Computed values

According to r²SCAN+rVV10, a sheet of CdI2-type iron(II) bromide (P-3m1) (3-layer) has a near-Fermi-level density of states (DOS, window half-width ≈ 0.2 eV) of 0.811 states/eV per atom, a DOS spin polarization near E_F of -100 % and a largest local spin magnetic moment μ_spin of 3.577 μB. According to PBE, a neutral Al vacancy (site 2 of 3) in Al3BP4 (Cm) (32-atom cell) (remark: doubtful: the cell, or its vacuum, may be too small for this result) has an average outward breathing displacement of the defect's nearest neighbours of 0.172 Å and a maximum atomic displacement in the host lattice of 0.749 Å. According to HSE06@PBE, a (11-20) slab of CuPt-ordered GaAlAs2 (R3m) (12.0 Å thick film) has a theoretical minimum vertical band gap of 1.924 eV. According to PBE+D3(BJ), WMoS3Se (P3m1) has a lattice constant a of 3.182 Å and a c-axis length of 24.51 Å. According to PBEsol+U, a (110) slab of rutile (titanium dioxide) (6.5 Å thick film) has an electron affinity of 4.71 eV. Experimentally, TiO2 (rutile, P42/mnm) has an electron affinity of 4 eV (single crystal, vacuum-reduced n-type, derived using Au work function 4.9 eV, Au Schottky barrier height). According to PET-MAD-S 1.6 (machine-learned potential), ZnSnAsSb (R3m) has a Voigt–Reuss–Hill shear modulus of 24.75 GPa, a Young's modulus (Voigt–Reuss–Hill average) of 63.19 GPa, a C11 of 91.86 GPa, a C12 of 29.22 GPa, a C13 of 26.01 GPa and a C33 of 79.06 GPa. At the r²SCAN level, Pt_Al (q = 0) (10-fold site) in PtCuAl4 (R-3m) (24 atoms per supercell) shows an average outward breathing displacement of the defect's nearest neighbours of -0.020 Å and a maximum atomic displacement in the host lattice of 0.124 Å. According to PBEsol, the (100) surface of Fe2Ni3 (C2/m) (7.1 Å film) has a surface energy per unit area of 2.72 J/m2.